Simulation summary

formula  space group  system  functional  remark  result  measured
Mg₂Pd₃O₈  P6₃mc  shear strain of +1.12% between the [11̄00] and [0001] directions  PBEsol  doubtful: the k-points may have missed a band edge, or a crossing of bands  harmonic mean of the directional hole effective masses 3.847 m₀  -
siderite (ferrous carbonate)  R3̄c  [11̄00] axis strained uniaxially by -1.5%  r2SCAN  -  a-axis lattice constant 4.659 angstrom; unit cell dimension c 15.08 angstrom; density 4.029 g cm⁻³; average distance from each atom to its closest neighbor 1.455 angstrom; smallest first-neighbour distance of oxygen 1.290 angstrom; largest O–ligand distance in the first coordination shell 1.291 angstrom  unstrained FeCO3 (calcite type, R-3c): density 3.96 g/cm³; unstrained FeCO3 (siderite, calcite type, R-3c): a = 4.689, c = 15.373 Å